Calculated properties

hydroxylated α-Al2O3(0001), with 15.3 bridging OH per nm², band of the Al-O stretch of OH bonded to two Al (one mode per cell) at the reacting site after the step O-H* + SiCl4 → O-SiCl3* + HCl, 1.4 nm² cell by DFT-PBEsol (remark: such values missed their lab check in r2SCAN+rVV10; the product may have lower forms; less sure, as it couples to atoms that were held) -> harmonic wavenumber 669 cm-1
amorphous indium gallium zinc oxide with an atomic ratio of In:Ga:Zn = 2:1:3, defect-free by r2SCAN ΔSCF (remark: such values missed their lab check; a learned potential made the glass) -> change in the mean binding-energy difference O 1s less Ga 2p (relative to crystalline β-Ga2O3, mean over 7 quenched samples) -0.36 eV, change in the mean binding-energy difference O 1s less Ga 2p (relative to crystalline β-Ga2O3, lowest of 7 quenched samples) -0.56 eV, change in the mean binding-energy difference O 1s less Ga 2p (relative to crystalline β-Ga2O3, highest of 7 quenched samples) -0.22 eV, scatter (1σ) of the change in the mean binding-energy difference O 1s less Ga 2p (over 7 quenched samples) 0.13 eV, change in the mean binding-energy difference O 1s less In 3d (relative to crystalline In2O3, mean over 7 quenched samples) 0.05 eV, change in the mean binding-energy difference O 1s less In 3d (relative to crystalline In2O3, lowest of 7 quenched samples) -0.07 eV
exit-channel complex of the gas-phase TiHF₃ + AlH₃ → TiH₂F₂ + AlH₂F ligand exchange, singlet by PBE0-D3(BJ)//ωB97X-D3(BJ) (remark: not checked against measurements) -> enthalpy at 298 K relative to the separated reactants -95.3 kJ/mol
La at the bcc Mo Σ9 (114)[11̄0] symmetric tilt GB, substituting for Mo 1.3 Å from the boundary plane, one solute atom per 0.84 nm² by DFT-r2SCAN (remark: this method missed its lab check) -> segregation energy from a substitutional site in bulk Mo (negative if bound) -2.10 eV
free-standing Hf₀.₅Zr₀.₅O₂ slab (parent phase: monoclinic P21/c, orientation: (101), cation layers: 8), Hf and Zr in alternate planes, with 3 H2O taken up on each face per 41 Å² cell by r2SCAN on r2SCAN+rVV10 geometries (remark: not checked against measurements; sensitive to the arrangement of H) -> magnitude of the difference between its faces' vacuum levels 0.01 eV
the reaction Si2Cl6* → SiCl2SiCl3* + Cl* on Si-terminated ZrSi2(021) (axes c < a < b) by r2SCAN+rVV10//rev-vdW-DF2 (remark: the same calculation in rev-vdW-DF2 missed its lab check; an adsorbed state has a lower form, perhaps behind a barrier; DFT didn't follow the whole path) -> activation barrier from the adsorbed reactant 0.26 eV
Si₃H₈* → SiH₃SiH₂* + SiH₃* on I-precovered, Si-terminated NbSi₂(101̄2) (5.2 I/nm²), 1.53 nm² cell by harmonic transition-state theory on optB88-vdW//rev-vdW-DF2 (remark: the same calculation in rev-vdW-DF2 missed its lab check on clean surfaces' barriers; an adsorbed state may be short-lived; DFT didn't follow the whole path) -> log10 of the forward rate constant in s⁻¹ (200 °C) 0.6, log10 of the forward rate constant in s⁻¹ (300 °C) 2.5, log10 of the forward rate constant in s⁻¹ (400 °C) 3.8
monoclinic Ga₂O₃, Be_{Ga}-V_{Ga} pair, charge -1, spin 1/2, on the Ga site with 4 O at a mean 1.84 Å and the Ga site with 6 O at a mean 2.00 Å, about C1 symmetry, nucleus: Ga with 5 O at 1.86 to 2.05 Å, 2.72 Å from the atom with the most spin by PBEsol on HSE06 geometries (remark: this charge is never the stable one; the ground state is unsure; the isotropic part lacks core polarization) -> isotropic ⁶⁹Ga hyperfine coupling a -5.02 MHz, axial ⁶⁹Ga hyperfine coupling b (A∥ = a + 2b) 1.17 MHz
uncovered Al(111) surface, reaction Br* + H* → HBr (ligand's removal by adsorbed hydrogen; following HBr → Br* + H*), 1.10 nm² cell by r2SCAN+rVV10 -> H-Br distance at the transition state (a bond that the reaction forms) 1.63 Å, H-Al distance at the transition state (a bond that the reaction breaks) 2.33 Å, Br-Al distance at the transition state (a bond that the reaction breaks) 4.11 Å, lower bound on the transition state's imaginary frequency 358 cm-1
Si(111):H (one H per top Si atom) after exchange of 5.2 H per nm² for Br, one impact of a neutral 25 eV Ar atom, incident along the normal, on a line that passes 0.73 Å from Br 2.2 Å above the top and 0.72 Å from Si at the top, slab at 0 K, depths below the host's highest atom, negative above it by r2SCAN molecular dynamics (remark: one trajectory, not a mean) -> kinetic energy of the slab (at 39.4 fs) 12.74 eV, kinetic energy of the slab (at 49.8 fs) 13.07 eV, kinetic energy of the slab (at 62.9 fs) 13.22 eV, kinetic energy of the slab (at 76.1 fs) 11.11 eV, kinetic energy of the slab (at 87.1 fs) 9.11 eV, kinetic energy of the slab (at 98.1 fs) 7.53 eV
rutile SnO₂ (space group P4₂/mnm), N_{O}-Zn_{Sn} pair, charge -2, spin 1/2, about C2v symmetry, nucleus: Zn with 1 N at 2.06 Å and 5 O at 2.06 to 2.14 Å, part of the defect, 2.06 Å from the atom with the most spin by r2SCAN on HSE06 geometries -> net spin on the atom (in its Voronoi cell) 0.002 electrons
amorphous SiO₂ with 4.1 OH/nm², gain peak (mostly the wag of CH2 bonded to two C) in the infrared difference spectrum (after less before, reacting groups only, field normal to the surface, 20 cm-1 line width) of the step O-H* + O-Si(nPr)Cl2* → (O)2Si(nPr)Cl* + HCl (earlier: Si(nPr)Cl3 binds at O-H and loses Cl as HCl), 1.5 nm² cell by r2SCAN+rVV10 (remark: not checked against measurements; one small patch, and a learned potential made the glass; the product may have lower forms) -> infrared intensity gained (per cell, as that of one line of the same height) 1.3 km/mol
hydroxylated wz-ZnO(0001) with 5.6 bridging OH per nm², reaction OH* + H2S → SH* + H2O (surface group's replacement), 1.08 nm² cell by r2SCAN+rVV10 (remark: not checked against measurements; other bonds change too; the polar slab has an unscreened field; the product isn't quite the equation's) -> reaction energy (from the separated reactants to the separated products) -0.80 eV, desorption energy of the gaseous product 0.99 eV
Fe at the Ru(0001)/β-Si₃N₄(0001) coincidence interface, one solute atom per 1.58 nm², matched at 25:3 surface cells, rotated by 30°, Si3N4 strained by 2.6% and 2.6% by DFT-r2SCAN (remark: not checked against measurements; an idealized interface, with no sites tried inside the Si3N4) -> segregation energy from a substitutional site in bulk Ru (negative if bound) (most stable site) -0.63 eV
inward diffusion of P at the Mo/Si-terminated tetragonal MoSi2(110) surface, 1.9 P atoms/nm², from its most stable site on the surface to that 2.15 to 4.3 Å deep by RPBE + harmonic transition-state theory on rescaled rev-vdW-DF2 geometries and vibrations (remark: not checked against measurements; a lower route may have been missed; the saddle leads to a state with a displaced host atom) -> log10 of the rate constant in s⁻¹ (200 °C) -60.9, log10 of the rate constant in s⁻¹ (300 °C) -48.1, log10 of the rate constant in s⁻¹ (400 °C) -39.1
wurtzite AlN co-doped with Mg (16.7% of cation sites) and Ti (16.7% of cation sites), (0001) film at -3% biaxial strain, one quasi-random Al32Mg8Ti8N48 cell, uniform polarization reversal through the layered hexagonal structure by r2SCAN+rVV10 (remark: not checked against measurements) -> switching barrier 499.5 meV per formula unit, energy of the reversed state relative to the start, with the dopants left in place -0.9 meV per formula unit, spontaneous polarization (half the charge switched along c) 140.3 μC/cm²